Computed values

formula & system & theory & remark & Fermi level, counted upwards from the conduction band minimum, at which the ion takes two electrons and parts into a neutral O vacancy and a distant ion (charge +1) [eV] \\
\hline
Cl on O's site in amorphous InGaZnO4 (cooled at 3 K/ps) & at an O site originally bonded to Ga at 1.89 Å, Ga at 1.89 Å, Ga at 1.92 Å & HSE06 (relaxed in HSE06) & a learned potential made the glass; not checked against measurements; one site in one model; includes a lasting rearrangement of the glass & 0.84 \\